DFT results

the reaction CHOH* → CH* + OH* on Ni-terminated δ-Ni2Si(100) (axes b < a < c) was studied in r2SCAN+rVV10//rev-vdW-DF2 (remark: not checked against measurements), where its surface reaction energy ΔE, each adsorbate in its own cell equals -0.92 eV.

The band of the C-C stretch of CH3 bonded to C (mixed with the skeletal bend at Zn bonded to C and two O; one mode per cell) at the reacting site after the step O-H* + ZnEt2 → O-ZnEt* + C2H6 on hydroxylated monoclinic HfO2(-111) with terminal and bridging OH densities of 2.3 and 2.3 nm⁻² respectively (1.3 nm² cell) was studied in PBEsol (remark: the product may have lower forms), where its average length of the stretching bonds equals 1.530 Å.

Within harmonic transition-state theory on rev-vdW-DF2, the surface reaction H2(ads) + O(ads) → OH(ads) + H(ads) on Ru(0001) bearing 11.8 preadsorbed O per nm² (1.02 nm² cell) (remark: this method missed its lab check on clean surfaces' barriers; a stray imaginary mode, so a lower structure may lie near) is found to have a 200 °C forward rate constant per site at unit coverages, log10(k/s⁻¹) of 0.6, a 300 °C forward rate constant per site at unit coverages, log10(k/s⁻¹) of 2.1 and a 400 °C forward rate constant per site at unit coverages, log10(k/s⁻¹) of 3.1.

the fragmentation of gaseous GeCl(OH) into GeCl and OH⁻ upon electron capture was studied in B2GP-PLYP-D3(BJ)//ωB97X-D3(BJ) (remark: not checked against measurements), where its Eth (thermochemical, 0 K) equals 2.72 eV.

A substitutional Na impurity in cubic diamond (carbon) (neutral, 3 unpaired electrons) was studied in HSE06 (partly with r2SCAN force constants) + T-matrix and Boltzmann transport (remark: the same calculation in r2SCAN missed its lab check; leaves out scattering by the defect's spin or reorientation; from a small supercell, whose images affect the defect strongly; rough, as an atom is too loosely held to be harmonic), where its defect density required to reduce the lattice thermal conductivity by 10% at 300 K equals 1.7e+18 cm^-3 and its defect density required to reduce the lattice thermal conductivity by 50% at 300 K equals 2.3e+19 cm^-3.

Within r2SCAN+rVV10, polar orthorhombic (Pca21) ZrO2 with Si on 6.25% of the cation sites ((001) film at -1% biaxial strain, one quasi-random Zr30Si2O64 cell, uniform polarization reversal with oxygen crossing the cation planes, through Pbcm) (remark: not checked against measurements) is found to have an energy barrier to polarisation reversal, ΔEb of 163.7 meV per formula unit, a ΔE(reversed − initial), same dopant site occupancy of 1.0 meV per formula unit and a spontaneous polarization Ps (half the switched charge along c) of 80.1 μC/cm².

a shorted capacitor of polar (Pca21) Hf0.5Zr0.5O2 (111) between Ru(0001) electrodes (6 cation planes thick, ordered alloy, hcp Ru strained to fit the film, abrupt single-domain model, polarization counted from cubic fluorite, with 1/2 H added for each outermost cation at its top interface, polarized away from the top interface) was studied in r2SCAN+rVV10 (remark: not checked against measurements), where its normal component of the zero-field polarization for the geometry of the film's central layers, measured from centrosymmetric cubic fluorite equals 34.0 μC/cm², its electric displacement field (D) at the film midplane equals 34.4 μC/cm², its mid-film ε⊥ (vs. bulk clamped to the film's in-plane lattice) equals 0.1 % and its bulk-averaged out-of-plane polar cation–anion offset Δz_bulk equals 0.17 Å.

the gas-phase dissociative ionization e⁻ + Ir(CO)(N2) → Ir(N2)⁺ + CO + 2 e⁻ was studied in ωB97M-V//ωB97X-D3(BJ) (remark: not checked against measurements; unsure, as CCSD(T) disagrees), where its Eth (thermochemical, 0 K) equals 10.76 eV.